Computed values

Compound & Space group & Case & Theory & Remark & Result \\
\hline
interstitial of Se within the atomic layer of free-standing single-layer GaSe & - & - & HSE06 hybrid DFT & such sites, shapes and spins missed their lab check & net spin moment (charge +2) 0.0 μB; net spin moment (charge +1) 1 μB; net spin moment (charge 0) 0.0 μB; net spin moment (charge -1) 1 μB; net spin moment (charge -2) 0.0 μB \\
second intermediate (Int2) for HF₂⁻ attack on Ga(OH)₂(H₂O)-OGa(OH)₂(H₂O) (a cluster representing Ga₂O₃) leading to Ga–O bond rupture in water & - & 3 further explicit waters, etchant at 1 mol/L, a path on which the metal first binds the new group; at this point: with the bond whole and a new group other than water on the metal & ωB97M-V/SMD//B3LYP-D4 & - & Ga-O Wiberg bond order (bond to the leaving group) 0.48; intrinsic atomic orbital charge on the central Ga 1.39 e; intrinsic atomic orbital charge on the leaving O -0.83 e \\
bromine adatom on amorphous Al₂O₃ with a surface OH density of 7.2 per nm² & - & 0.90 adsorbates per nm² & ωB97M-V//r2SCAN+rVV10 & not checked against measurements; one small patch, and a learned potential made the glass; the surface is metastable, as it has a lower form & adsorption energy (negative if bound) -0.69 eV; adsorption energy (against half a free Br2 molecule) 0.33 eV \\
porous low-k organosilicate glass (SiCOH) with two methyl groups per three Si atoms (simulated as Si₂₇C₁₈O₄₅H₅₄) & - & reaction Si-CH3 + HCl → Si-Cl + CH4 of one molecule with one Si-CH3 bond, single typical site: bond length 1.84 Å, Si under attack with 3 O and 1 C neighbors, departing C with 3 H and 1 Si neighbors and angles to the bond of 111°, 111° and 112° & PBE0-D3(BJ) on r2SCAN+rVV10 geometries & not checked against measurements; the glass is a bond-switching model & energy of the molecule beside the bond before it reacts (relative to the free gas and the empty glass) -0.32 eV \\
the gas-phase dissociative electron attachment e⁻ + HMe-amd → Me-amd + H⁻ & - & parent molecule: N,N'-dimethylacetamidine & B2GP-PLYP-D3(BJ)//ωB97X-D3(BJ) & not checked against measurements & thermochemical threshold energy at 0 K 3.55 eV \\
gaseous SeBr2 & - & name: selenium dibromide & binary-encounter-Bethe (BEB) theory on Hartree-Fock orbitals with an ωB97M-V threshold & not checked against measurements & total electron-impact ionization cross section at 70 eV 11.8 Å²; total electron-impact ionization cross section at 100 eV 11.0 Å²; total electron-impact ionization cross section at 200 eV 8.13 Å²; total electron-impact ionization cross section at 500 eV 4.52 Å²; total electron-impact ionization cross section at 1000 eV 2.68 Å² \\
amorphous In-Ga-Zn oxide (In:Ga:Zn = 2:1:1) & - & Ga atom (bonded to 4 O; 2.68 Å from the defect) at an O vacancy holding one H (charge -1; as H on metal; the missing O was bonded to 1 In and 2 Ga; nearest metals Ga at 1.8 Å, In at 2.1 Å, Ga at 2.7 Å, In at 3.2 Å and Zn at 3.3 Å) & r2SCAN meta-GGA & not checked against measurements; a learned potential made the glass; it may ionize in a larger cell; metals trap two of the electrons, and in HSE06 such forms are almost never as stable as charge +1; includes a lasting rearrangement of the glass; without the cell's charged background, about 0.2 eV higher per unit of positive charge; with the core hole its sign may differ & initial-state Ga 1s binding-energy shift (relative to its element's mean in the defect-free film) 0.43 eV; initial-state Ga 1s binding-energy shift (relative to the same atom without the defect) 0.22 eV \\
WO₂F₂/W(110) adsorption system & - & - & optB88-vdW//rev-vdW-DF2 & the same calculation in rev-vdW-DF2 missed its lab check on binding energies & harmonic free energy of adsorption at 10 Pa (200 °C) -2.32 eV; harmonic free energy of adsorption at 10 Pa (300 °C) -2.04 eV; harmonic free energy of adsorption at 10 Pa (400 °C) -1.77 eV \\
restructured surface of fluorine-containing amorphous HfO₂ following exchange of 2.5 oxygen atoms per nm² for 2 F apiece & - & reaction O(surface) + 2 HF(g) → 2 F(surface) + H2O(g), 1.20 nm² slab cell & HSE06//r2SCAN+rVV10 & not checked against measurements; a rebuilt layer, which a real surface needn't reach; one patch of a glass that a learned potential made; the slab may be too thin & mean reaction energy (from zero up to this coverage) -1.43 eV; mean reaction energy (from 1.7 per nm² up to this coverage) -1.68 eV \\
aqueous reaction H9FN6Si4 (SMILES F[Si]12N[SiH]3N[SiH](N[SiH](N3)N1)N2) + H3PO4 → H12FN6O4PSi4 (SMILES N[SiH]1N[SiH]2N[SiH](N1)N[Si](F)(OP(=O)(O)O)N2) & - & undissociated solutes at 1 mol L⁻¹ in pure water, no explicit solvent molecules & LC-ωPBE-D3(BJ)/SMD//B3LYP-D4 & checked against only a few measurements & Gibbs energy of reaction at 25 °C -144.0 kJ/mol \\
In-Ga-Zn oxide (amorphous, 2:2:1 metal atomic ratio) & - & Zn atom (bonded to 4 O at 1.93 to 2.11 Å), defect-free quenched configuration #6 & LAK on r2SCAN geometries & such values missed their lab check; a learned potential made the glass & quadrupole coupling C_Q of ⁶⁷Zn 25.7 MHz \\
TiN & Fm-3m & randomly placed Al atoms on Ti sites, 12.0 per 100 lattice sites, or 24% of the Ti sites & GGA-PBEsol & - & typical distance from Al to the nearest Al 2.90 Å; typical distance from Al to the nearest Ti 2.96 Å; typical distance from Al to the nearest N 2.01 Å; typical distance from Ti to the nearest Ti 2.91 Å; typical distance from Ti to the nearest N 2.07 Å; typical distance from N to the nearest N 2.85 Å \\
NMe3 adsorbed on bare α-MoO3(010) & - & undissociated, 0.77 molecules/nm² & r2SCAN+rVV10 & the gap nearly closes, so it's sensitive to the cell and method & adsorption energy (negative if bound) -0.55 eV \\
methylated amorphous SiO₂ as a model for SiOCH, with 2.8 Si–CH₃ nm⁻² and 1.4 OH nm⁻² & - & reaction O-H* + Ru(EtCp)2 → O-Ru(EtCp)* + EtCpH (Ru(EtCp)2 = bis(ethylcyclopentadienyl)ruthenium), in-plane cell area 1.45 nm² & r2SCAN+rVV10 & one patch of a glass that a learned potential made; the slab may have a lower form & Bader charge of the reacting O atom at the transition state -1.46 e; Bader charge of the reacting H atom at the transition state 0.43 e; Bader charge of the reacting Ru atom at the transition state 0.79 e \\
aqueous cleavage of the P-O bond of [PH(O)2-OCH2CH3]⁻ by acid hydrolysis with H3O⁺ & - & 3 extra explicit H2O, [etchant] = 1 M, direct route, no adduct & LC-ωPBE-D3(BJ)/SMD//B3LYP-D4 & this method missed its lab check & Gibbs energy of the reactant complex relative to the separated reactants (25 °C) 1.5 kJ/mol; Gibbs energy of the transition state relative to the separated reactants (P-O forms, P-O breaks and 2 H transfers, 25 °C) 113.6 kJ/mol; Gibbs energy of the product complex relative to the separated reactants (25 °C) -11.9 kJ/mol \\
reaction NiCl₂(AsH₃)(g) → NiCl(AsH₃)(g) + Cl(g) & - & - & r2SCAN-D4//ωB97X-D3(BJ) & not checked against measurements & bond dissociation energy at 0 K 3.31 eV \\
reaction Co(NO)* → Co* + NO* on Si-terminated CoSi₂(111) & - & - & rev-vdW-DF2 & this method missed its lab check; an earlier saddle may be higher & activation barrier from the adsorbed reactant 1.52 eV \\
reaction RuCp2(g) → Ru(s) + 5 C2H2(g) & - & - & CCSD(T) with measured sublimation enthalpies & - & reaction enthalpy at 298 K 9.60 eV \\
free pair of neutral scandium and selenium atoms & - & zero of energy at infinitely separated atoms, lowest electronic state obtained & scalar-relativistic MP2 & not checked against measurements; less sure, as one determinant describes the pair poorly & interaction energy (1.2 Å apart) 49.34 eV \\
N on O's site in amorphous In-Ga-Zn oxide (In:Ga:Zn = 2:3:1) & - & at an O site originally bonded to Ga at 1.83 Å, In at 2.01 Å, In at 2.33 Å, Fermi level at the conduction band minimum, against ½N2 and ½O2 & HSE06 (relaxed in HSE06) & a learned potential made the glass; not checked against measurements, and a related check on crystals missed; one site in one model & formation energy (charge +1) 5.80 eV; formation energy (charge 0) 4.50 eV; formation energy (charge -1) 3.45 eV \\
bare GaN (101̄0) slab subjected to −3.0% in-plane strain & - & neutral Si atom on Ga's site, in-plane supercell area 1.24 nm² & RPBE//r2SCAN+rVV10 & r2SCAN+rVV10 missed its lab check; includes a rearrangement of the surface; the reference has a trapped carrier, so it depends on that one's depth & segregation energy from the sixth atomic layer to the top atomic layer (negative if favourable) -0.04 eV; segregation energy from the sixth atomic layer to the second atomic layer (negative if favourable) -1.11 eV; segregation energy from the sixth atomic layer to the third atomic layer (negative if favourable) -0.34 eV; segregation energy from the sixth atomic layer to the fourth atomic layer (negative if favourable) -0.32 eV \\
CH₃N adsorbed on Si-terminated IrSi(011) (axes b < a < c) & - & - & r2SCAN+rVV10//rev-vdW-DF2 & the same calculation in rev-vdW-DF2 missed its lab check & formation energy (against CH4(g), NH3(g) and H2(g)) 1.26 eV \\
the gas-phase dissociation YCl3(C2H4) → YCl3 + C2H4 & - & - & r2SCAN-D4//ωB97X-D3(BJ) & not checked against measurements & bond dissociation energy at 0 K 0.81 eV \\
gas-phase reaction ZnMe(OtBu) → ZnMe + OtBu & - & - & PBE0-D3(BJ) & not checked against measurements & bond dissociation enthalpy at 298 K 353.0 kJ/mol; reaction entropy at 298 K and 1 bar 153 J/(mol K) \\